Simulation summary

Sc2ZnGa (Fm-3m)
functional: r2SCAN
lowest Γ-point phonon frequency excluding acoustic modes (imaginary reported as negative): 150.8 cm⁻¹